Relaxed structures from a DFT study of a Ga vacancy near the interface of SiO2 on the polar faces of Al0.25Ga0.75N

They can include metastable forms and reference structures, such as a clean host or a free molecule. Learned potentials proposed many of the starting structures, and made any amorphous part.

A periodic cell (Al20Ga58H6N75O73Si33, net moment 1 μB), relaxed in HSE06:
265
Lattice="11.4786 0 0 -0.4415 11.4701 0 0.8757 -0.6175 24.9292" pbc="T T T"
N 8.431 7.157 0.491
N 2.24 8.815 0.45
N 4.547 11.023 0.614
N 9.32 4.127 0.699
N 3.222 5.684 0.722
N 0.088 6.422 0.705
N 5.357 7.885 0.699
N 6.165 4.856 0.759
N 1.8 0.376 0.875
N 7.139 1.865 0.895
N 0.948 3.357 0.862
N 10.681 9.531 0.853
N 7.702 10.278 0.853
N 10.287 1.105 0.955
N 4.047 2.656 0.975
Ga 10.216 7.682 1.247
Ga 4.022 9.253 1.232
Ga 3.66 0.806 1.336
Ga 11.074 4.67 1.34
Ga 7.949 5.383 1.258
Ga 1.848 7.003 1.266
Ga 7.143 8.471 1.32
Al 0.976 10.026 1.288
Ga 6.714 0.043 1.375
Ga 8.924 2.362 1.425
Ga 2.7 3.941 1.431
Al 4.939 6.134 1.39
Al 9.404 10.818 1.445
Al 0.511 1.617 1.476
Ga 5.821 3.134 1.516
N 10.166 7.679 3.225
N 4.005 9.177 3.231
N 0.996 9.937 3.21
N 6.666 0.04 3.32
N 3.62 0.806 3.306
N 0.525 1.599 3.34
N 11.062 4.648 3.287
N 7.925 5.411 3.252
N 4.9 6.175 3.29
N 1.869 6.966 3.253
N 7.053 8.441 3.268
N 9.336 10.747 3.317
N 8.863 2.362 3.37
N 5.798 3.163 3.428
N 2.699 3.956 3.363
Ga 1.843 0.277 3.895
Ga 10.216 1.074 3.931
Ga 9.283 4.172 3.927
Al 6.206 4.932 3.935
Al 3.152 5.702 3.918
Ga 0.059 6.438 3.875
Ga 8.4 7.182 3.908
Al 5.317 7.941 3.887
Al 2.277 8.708 3.885
Ga 10.673 9.458 3.878
Ga 7.55 10.227 3.928
Ga 4.463 10.967 3.937
Ga 7.092 1.825 3.98
Ga 4.004 2.613 3.956
Ga 0.924 3.398 3.955
N 1.804 0.276 5.843
N 6.181 4.919 5.832
N 3.099 5.694 5.817
N 0.053 6.396 5.843
N 5.29 7.97 5.803
N 2.272 8.672 5.802
N 10.634 9.461 5.832
N 10.183 1.048 5.866
N 7.043 1.779 5.917
N 3.968 2.598 5.892
N 0.866 3.398 5.887
N 9.303 4.167 5.876
N 8.377 7.2 5.866
N 7.483 10.256 5.884
N 4.46 10.942 5.901
Ga 8.843 2.338 6.428
Al 1.795 6.92 6.427
Al 6.62 0.02 6.5
Ga 3.57 0.787 6.492
Ga 0.479 1.574 6.462
Ga 5.741 3.131 6.491
Ga 2.648 3.91 6.497
Al 11.049 4.647 6.457
Ga 7.931 5.413 6.511
Ga 4.857 6.193 6.527
Ga 10.17 7.676 6.452
Ga 7.036 8.471 6.535
Al 3.994 9.182 6.474
Ga 0.935 9.952 6.461
Ga 9.276 10.724 6.47
N 8.816 2.31 8.34
N 11.017 4.607 8.34
N 1.773 6.872 8.309
N 6.584 0.037 8.404
N 3.516 0.827 8.435
N 0.481 1.529 8.403
N 5.685 3.156 8.449
N 2.656 3.861 8.444
N 10.115 7.683 8.39
N 4.005 9.119 8.371
N 0.922 9.985 8.427
N 9.232 10.706 8.423
N 7.854 5.384 8.477
N 4.876 6.176 8.518
N 6.987 8.463 8.53
Al 1.784 0.289 8.964
Ga 10.148 1.044 8.952
Ga 7.037 1.829 8.969
Al 3.947 2.602 8.99
Ga 0.867 3.348 9.046
Ga 9.243 4.084 8.953
Ga 11.474 6.408 8.969
Ga 2.23 8.61 9.014
Ga 10.594 9.453 9.007
Al 6.118 4.881 9.115
Ga 3.072 5.645 9.141
Ga 8.359 7.187 9.08
Ga 7.441 10.285 9.129
Ga 4.388 10.922 9.081
Al 5.261 7.93 9.17
N 1.738 0.295 10.879
N 10.153 1.062 10.858
N 7.188 2.082 10.864
N 3.914 2.578 10.868
N 9.193 3.994 10.88
N 11.435 6.395 10.851
N 4.166 10.789 10.941
N 0.78 3.295 11.013
N 2.134 8.47 10.967
N 10.651 9.454 10.967
N 6.114 4.855 11.097
N 3.006 5.628 11.111
N 8.355 7.133 11.053
N 5.205 7.955 11.129
N 7.641 10.191 11.146
Ga 3.578 0.767 11.286
Ga 0.976 9.924 11.283
Ga 7.956 5.314 11.409
Al 0.41 1.5 11.472
Ga 10.916 4.642 11.481
Ga 9.445 10.777 11.537
Al 8.904 2.267 11.577
Ga 5.662 2.984 11.601
Ga 2.572 3.801 11.722
Al 1.584 6.752 11.718
Ga 10.162 7.618 11.733
Ga 7.021 8.384 11.724
Al 3.775 9.175 11.684
Ga 4.768 6.148 11.83
O 6.965 11.043 12.163
O 10.113 5.322 13.017
O 11.684 0.929 13.092
O 5.504 2.058 13.159
H 2.566 3.568 13.24
H 10.247 8.032 13.21
O 9.267 2.157 13.268
O 2.96 9.336 13.253
O 1.056 6.263 13.355
O 7.429 8.851 13.463
O 9.098 11.07 13.648
O 4.918 6.167 13.662
Si 7.513 10.431 13.667
Si 10.328 1.149 13.921
Si 11.217 5.722 14.144
Si 5.615 2.586 14.658
O 6.861 3.649 14.681
Si 3.21 9.372 14.842
O 4.234 3.28 15.039
O 11.315 4.354 15.014
O 4.139 10.682 15.041
O 6.761 10.907 14.986
Si 4.357 6.476 15.142
O 10.627 6.811 15.198
O 3.94 8.021 15.281
O 10.842 1.684 15.358
O 3.063 5.505 15.463
O 8.25 5.691 15.675
Si 5.84 -0.176 15.813
O 5.847 1.429 15.762
O 1.743 2.978 15.763
O 1.909 9.492 15.8
Si 11.61 3.041 15.891
Si 3.053 3.93 15.883
Si 7.624 4.207 15.982
Si 9.368 6.766 16.196
O 5.447 6.361 16.367
O 8.865 8.307 16.422
O 8.742 3.171 16.497
O 11.039 9.803 16.731
O 6.538 4.233 17.193
Si 1.085 9.438 17.183
Si 9.574 9.45 17.331
O 5.287 10.761 17.33
O 11.099 3.171 17.439
O 3.399 3.884 17.438
O 8.593 10.73 17.553
Si 5.999 5.666 17.724
O 9.834 6.26 17.663
Si 9.541 3.026 17.908
O 1.154 8.002 17.979
O 1.652 10.581 18.206
O 7.314 6.292 18.471
O 9.255 1.62 18.635
Si 3.453 4.696 18.808
O 4.829 5.561 18.828
Si 8.828 5.795 18.847
O 9.913 8.942 18.832
Si 5.608 -0.298 18.903
Si 8.66 0.146 18.891
O 9.033 4.185 18.93
O 2.181 5.684 18.973
O 4.636 0.994 19.088
O 7.101 0.199 19.245
Si 1.609 7.161 19.311
Si 1.861 -0.313 19.711
O 4.673 9.87 19.775
O 2.206 1.257 19.866
O 3.53 3.504 19.876
O 2.836 7.976 19.963
Si 3.69 1.912 20.056
O 11.384 10.83 20.123
O 9.241 6.456 20.245
Si 10.098 9.869 20.152
O 8.867 10.901 20.198
O 11.851 6.94 20.374
Si 3.477 9.252 20.717
O 2.367 10.421 20.792
Si 10.413 7.157 21.099
O 10.194 8.751 21.3
O 4.36 1.872 21.515
O 5.753 -0.284 22.141
O 3.689 8.73 22.26
Si 5.211 1.131 22.635
O 10.176 6.507 22.609
O 5.317 4.183 23.235
O 1.598 7.278 23.207
O 6.147 8.608 23.2
O 11.433 4.255 23.317
O 2.713 4.676 23.346
O 6.391 1.914 23.425
O 10.146 1.902 23.392
O 8.732 4.092 23.386
O 7.391 6.25 23.392
O 1.484 0.852 23.526
O 4.645 6.59 23.543
O 8.725 8.325 23.531
Si 2.701 8.378 23.529
O 8.15 -0.579 23.598
Ga 5.969 10.338 23.576
O 4.064 0.637 23.747
Ga 6.973 3.694 23.742
Ga 1.155 5.557 23.681
Si 8.95 6.746 23.666
O 1.961 9.839 23.66
O 10.282 10.337 23.664
Si 10.153 3.443 23.811
Si 4.16 5.056 23.849
Ga 11.218 0.579 23.906
Si 6.123 7.198 23.851
Si 2.657 -0.083 24.045
Si 8.808 9.836 24.017
H 7.972 1.216 24.801
H 1.85 2.71 24.768
H 11.5 9.015 24.764
H 5.017 2.071 24.893

A periodic cell (Al20Ga58H6N75O73Si33, charge -1), relaxed in HSE06:
265
Lattice="11.4786 0 0 -0.4415 11.4701 0 0.8757 -0.6175 24.9292" pbc="T T T"
N 2.238 8.819 0.446
N 8.43 7.16 0.488
N 4.547 11.024 0.608
N 9.32 4.13 0.688
N 6.165 4.861 0.75
N 3.221 5.687 0.715
N 0.087 6.425 0.7
N 5.357 7.889 0.694
N 10.68 9.534 0.848
N 7.703 10.283 0.845
N 1.798 0.378 0.87
N 10.287 1.107 0.945
N 7.139 1.869 0.884
N 0.948 3.36 0.854
N 4.045 2.659 0.966
Ga 4.021 9.257 1.235
Ga 3.659 0.809 1.335
Ga 11.073 4.673 1.339
Ga 7.949 5.386 1.258
Ga 1.847 7.006 1.268
Ga 10.216 7.685 1.25
Ga 7.143 8.476 1.323
Al 0.974 10.029 1.293
Ga 6.714 0.048 1.374
Ga 8.924 2.366 1.421
Ga 2.7 3.944 1.429
Al 4.939 6.137 1.389
Al 9.405 10.82 1.445
Al 0.51 1.62 1.475
Ga 5.821 3.137 1.51
N 7.925 5.415 3.243
N 1.869 6.971 3.247
N 10.166 7.682 3.222
N 4.005 9.18 3.226
N 0.996 9.94 3.207
N 6.666 0.043 3.31
N 3.62 0.809 3.296
N 0.525 1.603 3.332
N 11.064 4.653 3.278
N 4.9 6.179 3.283
N 7.053 8.444 3.263
N 9.336 10.75 3.311
N 8.865 2.366 3.358
N 5.798 3.167 3.415
N 2.699 3.961 3.354
Ga 1.843 0.281 3.898
Ga 10.216 1.077 3.933
Ga 9.283 4.175 3.927
Al 6.206 4.935 3.934
Al 3.153 5.706 3.92
Ga 0.059 6.441 3.88
Ga 8.399 7.185 3.913
Al 5.318 7.944 3.891
Al 2.277 8.712 3.889
Ga 10.672 9.462 3.884
Ga 7.55 10.231 3.932
Ga 4.464 10.972 3.939
Ga 7.093 1.83 3.977
Ga 4.005 2.617 3.954
Ga 0.925 3.402 3.956
N 1.804 0.279 5.836
N 6.182 4.923 5.821
N 3.1 5.699 5.812
N 0.057 6.4 5.839
N 5.291 7.974 5.799
N 2.273 8.677 5.799
N 10.634 9.464 5.832
N 10.186 1.049 5.857
N 7.044 1.783 5.899
N 3.965 2.601 5.878
N 0.867 3.402 5.879
N 9.307 4.174 5.865
N 8.378 7.204 5.863
N 7.482 10.26 5.876
N 4.46 10.946 5.892
Ga 8.842 2.341 6.43
Al 1.798 6.925 6.433
Al 6.621 0.03 6.508
Ga 3.57 0.792 6.494
Ga 0.478 1.579 6.466
Ga 5.743 3.131 6.495
Ga 2.65 3.913 6.5
Al 11.05 4.65 6.461
Ga 7.93 5.412 6.518
Ga 4.861 6.194 6.534
Ga 10.171 7.678 6.459
Ga 7.037 8.478 6.545
Al 3.998 9.188 6.48
Ga 0.935 9.957 6.468
Ga 9.271 10.73 6.479
N 8.829 2.315 8.318
N 11.024 4.615 8.336
N 1.777 6.881 8.31
N 6.583 0.045 8.388
N 3.515 0.831 8.426
N 0.486 1.535 8.398
N 5.671 3.164 8.422
N 2.656 3.868 8.438
N 10.12 7.683 8.39
N 4.009 9.123 8.371
N 0.92 9.991 8.428
N 9.224 10.709 8.424
N 7.855 5.381 8.472
N 4.88 6.18 8.513
N 6.991 8.467 8.529
Al 1.787 0.299 8.97
Ga 10.143 1.054 8.952
Ga 7.047 1.853 9.045
Al 3.953 2.607 8.987
Ga 9.249 4.075 8.964
Ga 11.48 6.409 8.981
Ga 2.236 8.619 9.021
Ga 10.587 9.459 9.01
Ga 0.871 3.353 9.054
Al 6.114 4.866 9.123
Ga 3.077 5.65 9.144
Ga 8.36 7.184 9.081
Ga 7.422 10.305 9.149
Ga 4.401 10.937 9.084
Al 5.267 7.933 9.174
N 10.153 1.076 10.849
N 1.735 0.308 10.882
N 7.184 2.029 10.853
N 3.921 2.585 10.857
N 9.25 4.024 10.879
N 11.457 6.406 10.861
N 4.136 10.783 10.932
N 0.804 3.302 11.017
N 8.37 7.113 11.045
N 2.133 8.484 10.972
N 10.639 9.465 10.965
N 6.1 4.868 11.09
N 3.011 5.639 11.109
N 5.214 7.959 11.132
N 7.63 10.164 11.163
Ga 3.587 0.784 11.288
Ga 0.967 9.938 11.268
Ga 7.945 5.282 11.364
Al 0.4 1.512 11.47
Al 8.823 2.276 11.522
Ga 10.937 4.648 11.492
Ga 9.424 10.799 11.521
Ga 5.737 2.9 11.556
Ga 2.605 3.799 11.716
Al 1.599 6.767 11.728
Ga 10.166 7.618 11.727
Ga 7.042 8.352 11.729
Al 3.785 9.173 11.684
Ga 4.781 6.14 11.822
O 6.905 10.931 12.207
O 11.669 0.938 13.091
O 10.173 5.309 13.051
O 5.417 2.07 13.166
O 9.246 2.171 13.226
H 2.594 3.604 13.243
H 10.271 8.028 13.203
O 3 9.294 13.27
O 1.094 6.311 13.385
O 7.507 8.777 13.476
O 9.079 11.076 13.646
O 4.887 6.183 13.667
Si 7.526 10.362 13.677
Si 10.296 1.17 13.889
Si 11.259 5.748 14.164
Si 5.615 2.565 14.654
O 6.862 3.631 14.677
Si 3.21 9.347 14.857
O 6.758 10.804 15.005
O 4.263 3.257 15.132
O 11.368 4.407 15.081
O 4.124 10.664 15.077
Si 4.34 6.46 15.151
O 10.63 6.836 15.206
O 10.809 1.717 15.331
O 3.913 7.998 15.347
O 3.059 5.476 15.486
O 5.899 1.392 15.738
O 1.744 2.929 15.746
O 8.249 5.685 15.677
Si 5.854 -0.209 15.812
O 1.887 9.485 15.793
Si 11.613 3.04 15.884
Si 3.039 3.899 15.9
Si 7.624 4.197 15.972
Si 9.366 6.767 16.189
O 5.45 6.339 16.363
O 8.851 8.306 16.43
O 8.75 3.175 16.498
O 11.026 9.806 16.745
O 6.547 4.216 17.194
Si 1.076 9.437 17.179
Si 9.56 9.448 17.335
O 5.297 10.755 17.343
O 11.109 3.147 17.443
O 3.318 3.857 17.472
O 8.582 10.729 17.564
Si 5.997 5.646 17.718
O 9.826 6.263 17.662
Si 9.55 3.023 17.905
O 1.146 8.005 17.987
O 1.651 10.579 18.203
O 7.305 6.275 18.48
O 9.252 1.622 18.641
Si 3.434 4.69 18.819
O 4.818 5.539 18.814
Si 8.826 5.79 18.844
O 9.897 8.94 18.838
Si 5.608 -0.293 18.905
Si 8.654 0.151 18.898
O 9.047 4.182 18.932
O 2.175 5.691 19
O 4.633 0.999 19.088
O 7.097 0.209 19.261
Si 1.603 7.169 19.319
Si 1.857 -0.312 19.704
O 4.67 9.878 19.783
O 2.2 1.26 19.861
O 3.529 3.509 19.903
O 2.83 7.987 19.967
Si 3.684 1.913 20.058
O 11.38 10.829 20.115
O 9.236 6.456 20.244
Si 10.091 9.871 20.152
O 8.864 10.906 20.205
O 11.845 6.948 20.381
Si 3.474 9.261 20.722
O 2.361 10.429 20.792
Si 10.404 7.161 21.099
O 10.187 8.755 21.302
O 4.351 1.861 21.518
O 5.756 -0.287 22.14
O 3.688 8.738 22.264
Si 5.211 1.127 22.634
O 10.171 6.51 22.608
O 5.315 4.186 23.227
O 1.6 7.28 23.202
O 6.148 8.608 23.189
O 11.43 4.263 23.305
O 2.713 4.681 23.338
O 6.389 1.917 23.417
O 10.155 1.907 23.377
O 8.73 4.087 23.372
O 7.392 6.252 23.389
O 1.486 0.853 23.515
O 4.646 6.593 23.536
O 8.723 8.33 23.527
Si 2.698 8.382 23.532
O 8.149 -0.578 23.588
Ga 5.969 10.335 23.578
O 10.28 10.342 23.649
O 4.065 0.63 23.745
Ga 6.971 3.697 23.74
Ga 1.155 5.56 23.68
Si 8.949 6.752 23.668
O 1.954 9.841 23.654
Si 10.153 3.447 23.803
Si 4.16 5.059 23.845
Si 6.123 7.201 23.849
Ga 11.22 0.582 23.902
Si 2.654 -0.083 24.042
Si 8.809 9.841 24.013
H 7.972 1.218 24.791
H 1.849 2.714 24.76
H 11.502 9.016 24.759
H 5.013 2.075 24.884

A periodic cell (Al20Ga58H6N75O73Si33, charge -1), relaxed in HSE06:
265
Lattice="11.4786 0 0 -0.4415 11.4701 0 0.8757 -0.6175 24.9292" pbc="T T T"
N 2.318 8.833 0.441
N 8.502 7.173 0.501
N 4.633 11.057 0.607
N 9.411 4.149 0.693
N 6.248 4.88 0.747
N 3.304 5.705 0.727
N 0.17 6.442 0.715
N 5.431 7.921 0.703
N 10.768 9.558 0.85
N 1.897 0.407 0.855
N 10.379 1.123 0.939
N 7.235 1.893 0.878
N 4.144 2.678 0.95
N 1.042 3.381 0.855
N 7.792 10.315 0.862
Ga 4.103 9.29 1.236
Ga 3.754 0.836 1.337
Ga 8.036 5.399 1.266
Ga 1.933 7.028 1.277
Ga 10.303 7.708 1.256
Ga 7.228 8.504 1.331
Al 1.069 10.054 1.285
Ga 6.803 0.077 1.379
Ga 9.022 2.384 1.427
Ga 2.798 3.958 1.432
Ga 11.165 4.691 1.35
Al 5.029 6.16 1.39
Al 0.602 1.641 1.466
Ga 5.917 3.158 1.508
Al 9.497 10.845 1.456
N 8.044 5.442 3.248
N 10.28 7.713 3.228
N 4.118 9.215 3.23
N 1.11 9.971 3.202
N 6.785 0.076 3.317
N 3.736 0.84 3.293
N 0.634 1.628 3.325
N 11.179 4.68 3.288
N 5.018 6.208 3.284
N 1.982 7.003 3.256
N 7.17 8.476 3.272
N 9.451 10.781 3.321
N 8.985 2.392 3.362
N 5.92 3.193 3.413
N 2.817 3.986 3.358
Ga 1.959 0.315 3.891
Ga 9.401 4.199 3.938
Al 6.33 4.963 3.933
Al 3.272 5.736 3.917
Ga 0.173 6.47 3.887
Ga 8.518 7.213 3.923
Al 5.437 7.977 3.888
Al 2.394 8.748 3.893
Ga 10.788 9.494 3.888
Ga 7.669 10.264 3.948
Ga 4.585 11.009 3.942
Ga 10.333 1.105 3.953
Ga 7.218 1.861 3.99
Ga 4.131 2.643 3.956
Ga 1.039 3.423 3.954
N 1.946 0.323 5.824
N 6.337 4.958 5.817
N 3.245 5.739 5.811
N 5.437 8.014 5.794
N 2.413 8.723 5.808
N 10.772 9.505 5.835
N 10.324 1.083 5.88
N 7.197 1.822 5.912
N 4.119 2.633 5.878
N 1.002 3.427 5.876
N 9.449 4.202 5.872
N 0.194 6.436 5.85
N 8.524 7.238 5.874
N 7.628 10.299 5.897
N 4.609 10.994 5.892
Al 1.94 6.964 6.427
Al 6.771 0.076 6.527
Ga 3.708 0.826 6.498
Ga 0.623 1.604 6.483
Ga 8.989 2.381 6.473
Ga 5.899 3.172 6.505
Ga 2.792 3.938 6.465
Al 11.19 4.678 6.463
Ga 8.085 5.443 6.537
Ga 5.026 6.23 6.514
Ga 10.313 7.726 6.475
Al 4.156 9.238 6.466
Ga 1.067 10.016 6.465
Ga 9.42 10.763 6.514
Ga 7.185 8.512 6.554
N 11.191 4.644 8.337
N 1.94 6.933 8.318
N 6.758 0.1 8.412
N 3.673 0.872 8.427
N 0.654 1.556 8.414
N 8.997 2.365 8.368
N 5.852 3.217 8.428
N 2.818 3.896 8.393
N 10.291 7.746 8.412
N 4.197 9.196 8.355
N 1.077 10.067 8.415
N 8.044 5.418 8.481
N 5.08 6.224 8.493
N 7.156 8.503 8.535
N 9.405 10.738 8.469
Ga 0.132 6.433 8.941
Ga 2.404 8.735 8.917
Ga 10.313 1.095 8.992
Al 4.127 2.65 8.954
Ga 1.042 3.37 9.04
Ga 9.425 4.129 9.047
Ga 3.295 5.66 9.025
Al 1.963 0.345 9.052
Ga 7.212 1.908 9.093
Ga 8.529 7.213 9.113
Ga 10.796 9.51 9.085
Ga 4.569 11.019 9.098
Al 6.327 4.912 9.166
Al 5.432 7.982 9.159
Ga 7.591 10.337 9.156
N 4.099 2.676 10.797
N 2.363 8.606 10.836
N 10.325 1.112 10.891
N 7.339 2.115 10.911
N 0.171 6.453 10.861
N 1.943 0.37 10.977
N 1.017 3.299 10.981
N 9.501 4.096 10.952
N 3.218 5.679 11.002
N 8.577 7.175 11.041
N 4.33 10.898 10.957
N 6.304 4.934 11.114
N 5.362 8.02 11.143
N 10.891 9.526 11.068
Al 1.888 6.896 11.161
N 7.789 10.194 11.166
Ga 3.814 0.913 11.411
Al 0.57 1.54 11.546
Ga 11.23 4.656 11.539
Ga 9.586 10.826 11.545
Al 9 2.348 11.551
Ga 5.874 2.992 11.577
Ga 2.783 3.847 11.641
Al 3.949 9.274 11.582
Ga 1.239 10.016 11.56
Ga 8.168 5.33 11.651
Ga 10.361 7.7 11.731
Ga 7.226 8.369 11.715
Ga 4.972 6.172 11.8
O 7.023 10.953 12.179
O 5.166 2.031 13.092
O 2.531 9.662 13.1
O 11.742 0.993 13.184
H 2.781 3.826 13.169
O 9.299 2.125 13.26
O 11.382 5.157 13.28
H 10.546 7.836 13.252
O 8.683 5.294 13.388
O 7.554 8.791 13.49
O 4.918 6.107 13.646
Si 7.573 10.376 13.665
O 9.149 11.026 13.657
Si 10.318 1.103 13.935
Si 10.069 5.266 14.188
Si 5.182 2.445 14.642
Si 2.915 9.381 14.676
O 6.354 3.575 14.805
O 3.414 7.87 14.785
O 4.163 10.384 14.853
Si 4.137 6.44 15.004
O 6.739 10.853 14.955
O 3.7 2.895 15.098
O 10.127 4.03 15.228
O 10.084 6.574 15.193
O 2.913 5.386 15.267
O 10.639 1.478 15.478
Si 5.748 -0.344 15.701
O 5.551 1.24 15.656
O 1.128 3.313 15.679
Si 2.641 3.879 15.797
O 1.777 9.577 15.81
O 7.737 5.638 15.943
Si 11.051 2.982 15.991
Si 7.115 4.13 16.112
Si 8.934 6.705 16.297
O 5.055 6.563 16.377
O 8.579 8.295 16.513
O 8.134 3.041 16.732
O 10.838 9.71 16.659
O 5.959 4.282 17.244
Si 0.885 9.414 17.156
O 5.117 10.616 17.225
Si 9.389 9.43 17.344
O 2.956 3.876 17.362
O 10.621 3.072 17.565
O 8.458 10.744 17.595
Si 5.583 5.778 17.72
O 9.451 6.246 17.765
O 0.994 7.95 17.898
Si 9.068 2.993 18.061
O 1.38 10.54 18.231
O 6.905 6.313 18.547
Si 3.108 4.64 18.748
Si 5.381 -0.432 18.79
O 8.87 1.609 18.848
O 4.37 5.66 18.774
O 9.809 8.967 18.842
Si 8.422 5.808 18.936
Si 8.419 0.076 18.951
O 4.429 0.881 18.953
O 1.798 5.562 18.99
O 8.591 4.195 19.053
O 6.854 0.008 19.23
Si 1.347 7.092 19.256
O 4.419 9.753 19.662
Si 1.669 -0.369 19.755
O 3.374 3.419 19.763
O 2.099 1.175 19.944
O 2.592 7.848 19.943
Si 3.593 1.837 19.991
Si 9.921 9.874 20.184
O 8.643 10.838 20.248
O 11.182 10.871 20.203
O 8.9 6.501 20.308
O 11.561 6.94 20.278
Si 3.279 9.123 20.653
O 2.158 10.278 20.783
Si 10.17 7.152 21.068
O 9.995 8.744 21.315
O 4.419 1.839 21.374
O 5.78 -0.294 22.117
O 3.655 8.639 22.166
Si 5.26 1.15 22.551
O 10.104 6.488 22.574
O 5.364 4.196 23.235
O 1.598 7.31 23.239
O 6.139 8.634 23.192
O 6.452 1.94 23.318
O 11.48 4.301 23.296
O 10.231 1.924 23.383
O 8.791 4.098 23.39
O 2.77 4.7 23.353
O 7.407 6.256 23.41
O 1.547 0.854 23.504
Si 2.75 8.374 23.519
O 8.216 -0.568 23.588
O 4.685 6.611 23.553
O 8.725 8.33 23.589
O 2.087 9.868 23.645
O 10.341 10.34 23.638
Ga 6.03 10.373 23.562
O 4.113 0.721 23.689
Ga 7.028 3.705 23.726
Ga 1.212 5.577 23.695
Si 8.96 6.747 23.697
Si 10.222 3.464 23.808
Ga 11.286 0.584 23.896
Si 4.218 5.074 23.861
Si 6.159 7.231 23.862
Si 2.742 -0.049 24.027
Si 8.872 9.852 24.027
H 8.081 1.237 24.785
H 1.945 2.744 24.761
H 11.583 9.035 24.76
H 5.098 2.086 24.866
